Crystal	Symmetry	Theory	Remark	Result
LiIrB	Fddd	r²SCAN, for the best-conducting or the mean polarisation	above a zero of ε1 at 0.70 eV that is too damped to count	energy of the lowest plasmon for the best-conducting or the mean polarisation 23.35 eV
HfSeS₂	P2₁/m	r²SCAN+rVV10	-	lowest optical vibration at Γ 71 cm⁻¹; highest vibration at Γ, with the longitudinal shift 525 cm⁻¹